First-principles data

Calculations on Si (Fd-3m) with Mg on 1.56% of the Si sites (7.7×10²⁰ cm⁻³) (periodic array of neutral dopants, at the undoped r2SCAN lattice, no spin-orbit coupling) with HSE06 on r2SCAN geometries (remark: not checked against measurements; a negative gap means that bands overlap; its carriers are neither clearly free nor bound) yield a calculated lowest unoccupied minus highest occupied band energy in the doped supercell over the k-point set of -0.299 eV. With r2SCAN on r2SCAN+rVV10 geometries, we obtain for WSe₂ (2H polytype, P63/mmc) containing 6.7×10²⁰ Si atoms per cm³ on 2.08% of its Se lattice sites (bulk layered crystal, periodic array of neutral dopants, at the undoped r2SCAN+rVV10 lattice, no spin-orbit coupling) (remark: not checked against measurements; other states lie between the host-like edges) a calculated lowest unoccupied minus highest occupied band energy in the doped supercell over the k-point set of 0.660 eV.